Calculated properties

Q: What does r2SCAN meta-GGA give for substitutional Ti on the Al site in chalcopyrite silver aluminum sulfide (1/8 substitution)?
A: The lattice constant a is 5.711 Å, the lattice parameter c is 10.48 Å, the average bond length at the dopant site (4 nearest neighbors) is 2.355 Å and the atomic volume change ΔΩ/Ω0 is 0.918 %.

Q: What does r2SCAN meta-GGA give for substitutional B on the Si site (site 1 of 6) in PtSi3P2 [P1, #1] (x_B = 16.7%)?
A: The lattice constant a is 4.707 Å, the length of lattice vector b is 5.473 Å, the lattice parameter c is 7.912 Å, the average bond length at the dopant site (4 nearest neighbors) is 2.072 Å and the atomic volume change ΔΩ/Ω0 is -5.835 %.

Task: estimate the r2SCAN meta-GGA result for substitutional Nb on the Mo site in a sheet of molybdenum ditelluride (MoTe2) (1/12 substitution).
Answer: lattice constant a 3.570 Å, out-of-plane distance between the outermost atoms 3.632 Å, average bond length at the dopant site (6 nearest neighbors) 2.779 Å and relative variation of the area per atom 0.448 %

Task: estimate the r2SCAN meta-GGA result for Ta4FePt [P4/mcc, #124].
Answer: lattice constant a 6.207 Å and lattice parameter c 5.144 Å

Q: What does r2SCAN meta-GGA give for InGa2AlSb4 [C2, #5]?
A: The lattice constant a is 8.829 Å, the length of lattice vector b is 12.53 Å and the lattice parameter c is 4.415 Å.

Q: What does DFT (PBEsol) give for substitutional W on the vanadium site in Ta6NbVC4 [P3m1, #156] (1/4 substitution)?
A: The lattice constant a is 3.080 Å, the lattice parameter c is 19.49 Å, the average bond length at the dopant site (3 nearest neighbors) is 2.114 Å and the atomic volume change ΔΩ/Ω0 is 0.343 %.

Task: estimate the r2SCAN meta-GGA result for RuPt [P4/mmm, #123].
Answer: lattice constant a 2.714 Å and lattice parameter c 3.908 Å

Task: estimate the DFT (PBEsol) result for substitutional La on the Er site in Cs2NaErCl6 [Fm-3m, #225] (1/4 substitution).
Answer: lattice constant a 10.70 Å, average bond length at the dopant site (6 nearest neighbors) 2.722 Å and atomic volume change ΔΩ/Ω0 2.255 %

Task: estimate the DFT (PBEsol) result for Pd substituting for Fe in L12 Fe3Pt [Pm-3m] (1 in 24).
Answer: lattice constant a 3.686 Å, average bond length at the dopant site (12 nearest neighbors) 2.635 Å and atomic volume change ΔΩ/Ω0 1.009 %

Q: What does DFT (PBEsol) give for substitutional Sn on the Ag site in silver carbonate (Ag2CO3) [P2_1/m, #11] (1/12 substitution)?
A: The lattice constant a is 3.168 Å, the length of lattice vector b is 9.781 Å, the lattice parameter c is 4.878 Å, the average bond length at the dopant site (3 nearest neighbors) is 2.260 Å and the atomic volume change ΔΩ/Ω0 is 1.355 %.

Task: estimate the r2SCAN meta-GGA result for In5Al2N2P5 [Imm2].
Answer: lattice constant a 3.866 Å, length of lattice vector b 3.942 Å and lattice parameter c 38.17 Å

Task: estimate the r2SCAN meta-GGA result for substitutional Bi on the Ru site in Ru2B3 [P6_3/mmc, #194] (1/16 substitution).
Answer: lattice constant a 2.938 Å, lattice parameter c 12.96 Å, average bond length at the dopant site (7 nearest neighbors) 2.438 Å and atomic volume change ΔΩ/Ω0 3.560 %

Task: estimate the r2SCAN meta-GGA result for Zr2GaSb3 [P-4m2, #115].
Answer: lattice constant a 3.930 Å and lattice parameter c 8.780 Å

Task: estimate the r2SCAN meta-GGA result for As substituting for P in Cd3PCl3 [Pm] (1 in 4).
Answer: lattice constant a 6.974 Å, length of lattice vector b 4.407 Å, lattice parameter c 7.001 Å, average bond length at the dopant site (4 nearest neighbors) 2.540 Å and atomic volume change ΔΩ/Ω0 0.852 %

Task: estimate the r2SCAN meta-GGA result for Cd substituting for Ag in Ag2GaAl4 [R-3m] (1 in 8).
Answer: lattice constant a 2.932 Å, lattice parameter c 46.80 Å, average bond length at the dopant site (12 nearest neighbors) 2.902 Å and atomic volume change ΔΩ/Ω0 0.998 %

Task: estimate the r2SCAN meta-GGA result for RbScF2Cl2 [P4/mmm, #123].
Answer: lattice constant a 4.059 Å, lattice parameter c 8.492 Å, calculated density 2.841 g/cm^3, ⟨dNN⟩ 2.407 Å and avg. distance from Sc to its 4 NNs 2.029 Å